[HSE06] rutile GeO2, Mn-for-Ge substitution (Mn_Ge), charge -1, spin 2, about D2h symmetry, nucleus: Ge with 6 O at 1.81 to 1.92 Å, 3.45 Å from the atom with the most spin, mean of 4 alike: quadrupole coupling eQVzz/h of ⁷³Ge = 34.4 MHz, field-gradient asymmetry η = 0.46, net spin on the atom (in its Voronoi cell) = 0.004 electrons, net s spin on the atom (in its PAW sphere) = 0.002 electrons, net p spin on the atom (in its PAW sphere) = 0.002 electrons, net d spin on the atom (in its PAW sphere) = 0.001 electrons